HSE06@PBE gives PbMgSe2 [No. 186] a calculated band gap of 1.85 eV.

PBEsol predicts that a freestanding sheet of TaS2 (two layers, turned 180°, S over a hollow) has a calculated band gap of 0.00 eV.

PBEsol predicts that Ag2CuAuPd2Sn2 [No. 6] (1 + 1 superlattice) has a calculated band gap of 0.00 eV.

PBEsol predicts that Hf4Pt2AlGa [No. 47] (2 + 2 superlattice) has a calculated band gap of 0.00 eV.